First-principles data

Ge$_{3}$Si (space group R3m) (-1% biaxial strain in the (10-10) plane) was studied in PET-OMAD-S (machine-learned potential), where its energy relative to the unstrained cell equals 2.012 meV/atom and its mean in-plane stress, positive in tension equals -1.492 GPa.

Within SevenNet-l3i5 (machine-learned potential), CuAu$_{2}$ (space group P$\bar{3}$m1) (-0.75% biaxial strain in the (0001) plane) is found to have an energy relative to the unstrained cell of 0.870 meV/atom and a mean in-plane stress, positive in tension of -1.122 GPa.